Simulation summary

Q: What does HSE06 hybrid DFT give for the chlorine–phosphorus complex (Cl$_{\mathrm{C}}$–P$_{\mathrm{Si}}$) in 4H-SiC (4H polytype, charge +1, spin 1/2, on the hexagonal site of C and the hexagonal site of Si, about Cs symmetry, nucleus: Cl with 3 Si at 2.20 to 2.46 Å, part of the defect, 2.46 Å from the atom with the most spin)?
A: The quadrupole coupling eQVzz/h of ³⁵Cl is 22.4 MHz, the field-gradient asymmetry η is 0.72, the net spin on the atom (in its Voronoi cell) is 0.021 electrons, the net s spin on the atom (in its PAW sphere) is 0.007 electrons, the net p spin on the atom (in its PAW sphere) is 0.006 electrons and the net d spin on the atom (in its PAW sphere) is 0.003 electrons.

Task: estimate the DD-r2SCAN result for the boron–nitrogen complex (B$_{\mathrm{Si}}$–N$_{\mathrm{O}}$) in sinoite (Si$_{2}$N$_{2}$O) (charge-state-specific ground-state geometry) (remark: not checked against measurements).
Answer: relaxation volume (charge +1, Fermi level at the valence band top) -2.6 Å³ and relaxation volume (charge +1, Fermi level at the conduction band bottom) 7.6 Å³

Q: What does r2SCAN meta-GGA give for cubic ZnTe (space group No. 216) ([100] tensile deformation with full transverse and shear relaxation) (remark: past the first instability in r2SCAN)?
A: The distance between the Zn-Te neighbours that the load stretches most (at 30% tensile strain) is 2.840 Å, the distance between the Zn-Te neighbours that the load stretches most (at 32.5% tensile strain) is 2.864 Å, the distance between the Zn-Te neighbours that the load stretches most (at 35% tensile strain) is 2.888 Å, the distance between the Zn-Te neighbours that the load stretches most (at 37.5% tensile strain) is 2.913 Å, the distance between the Zn-Te neighbours that the load stretches most (at 40% tensile strain) is 2.937 Å and the distance between the Zn-Te neighbours that the load stretches most (at 42.5% tensile strain) is 2.956 Å.

Task: estimate the r2SCAN+rVV10 result for the etch step *GaCl2 + *N + HF(g) + H2O(g) → *GaCl2-F + *N-H + H2O(g), where F is shared with Ga (HF splitting its H-F bond over GaCl2 and N, with H2O as the proton's relay) on 3/4-ML Cl-covered GaN(0001) (ML = one Cl per top Ga) (periodic surface cell, 1.05 nm² in area) (remark: not checked against measurements; other bonds change too; the polar slab has an unscreened field).
Answer: co-adsorption energy of both molecules before reaction (negative if bound) -1.72 eV

Task: estimate the r2SCAN meta-GGA result for an O atom (bonded to 2 In and 2 Ga; 2.68 Å from the defect) at an O vacancy holding two H (charge 0; as two H on metals; the missing O was bonded to 3 Ga; nearest metals Ga at 2.0 Å, Ga at 2.1 Å, Ga at 2.5 Å, Ga at 3.4 Å and In at 3.5 Å) in amorphous In-Ga mixed oxide with a molar In-to-Ga ratio of 1:5 (remark: not checked against measurements; a learned potential made the glass; with the core hole its sign may differ).
Answer: initial-state O 1s binding-energy shift (relative to its element's mean in the defect-free film) -0.20 eV and initial-state O 1s binding-energy shift (relative to the same atom without the defect) -0.12 eV

Q: What does RPBE//rev-vdW-DF2 give for Ir(CH$_{2}$CHCH$_{2}$)(CO)$_{3}$(ads) → Ir(CH$_{2}$CHCH)(CO)$_{3}$(ads) + H(ads) on Ir(111) at an O precoverage of 7.4 nm⁻² (slab area 1.61 × 10⁻¹⁴ cm² per cell) (remark: a ligand is bound by another atom than usual; an adsorbed state may be short-lived; the barrier may be far too high, as the path may not begin at the reactant's lowest pose)?
A: The activation barrier from the adsorbed reactant is 1.58 eV.

Task: estimate the RPBE result for P at the Σ13 symmetric tilt grain boundary of fcc Cu with boundary plane (510) and tilt axis [001] (0.98 nm² per solute atom) (remark: only its sign in r2SCAN was checked against measurements).
Answer: Rice-Wang change in the work of separation per solute atom (negative if embrittling) (solute at its most stable site on either fracture surface) -0.64 eV

Task: estimate the HSE06 hybrid DFT result for the tin–carbon complex (Sn$_{\mathrm{C}}$–C$_{\mathrm{i}}$) in diamond (C) (charge-state-specific ground-state geometry) (remark: depends on the cell's size).
Answer: relaxation volume (charge +1, Fermi level at the valence band top) 26.0 Å³, relaxation volume (charge +1, Fermi level at the conduction band bottom) 26.9 Å³, slope of the formation energy with tensile biaxial strain in the (001) plane (charge +1, Fermi level at the valence band top, minimum over orientations) -1504 meV/%, slope of the formation energy with tensile biaxial strain in the (001) plane (charge +1, Fermi level at the valence band top, maximum over orientations) -1029 meV/%, slope of the formation energy with tensile strain under uniaxial stress along [110] (charge +1, Fermi level at the valence band top, minimum over orientations) -869 meV/% and slope of the formation energy with tensile strain under uniaxial stress along [110] (charge +1, Fermi level at the valence band top, maximum over orientations) -488 meV/%